Computed values

Within HSE06 hybrid DFT, Sn3Pb5S2Se4Te2 (space group I4/mmm) (remark: doubtful: it includes the strain energy of another functional's geometry) is found to have a ΔH_mix relative to Sn₄SSe₂Te (P4/mmm) and Pb₄SSe₂Te (P4/mmm) of 8.745 meV atom⁻¹.